At the r2SCAN+rVV10 level, barium-doped tetragonal ZrO2 (space group P42/nmc) with Ba on 6.25% of its cation sites and compensating vacancies on 3.12% of its O sites (film constrained in plane to the (001) net of the polar phase, biaxially strained by 0%, own lowest-energy orientation, alloy modeled by one Zr30Ba2O62 SQS) (remark: the tetragonal cell is distorted, and is tetragonal only on average) shows a Z*(Ba), mean of 2.80 e, a Z*(Zr), mean of 5.39 e and a Z*(O), mean of -2.70 e.
According to r2SCAN+rVV10, monoclinic P21/c Hf0.5Zr0.5O2 with 3.12% cation-site Ba doping and 1.56% of O sites vacant for charge compensation (film constrained in plane to the (111) net of the polar phase, biaxially strained by +2%, own lowest-energy orientation, alloy modeled by one Zr16Hf15BaO63 SQS) has a Z*(Ba), mean of 2.89 e, a Z*(Hf), mean of 5.19 e, a Z*(Zr), mean of 5.25 e and a Z*(O), mean of -2.62 e.